Simulation summary

| Formula | Space group | System | Functional | Strain averaged over the two transverse directions [%] |
|---|---|---|---|---|
| tantalum tungsten boride Ta2WB6 | R-3m | uniaxial strain ∥ [11-20]: -1% | DFT (r2SCAN) | 0.281 |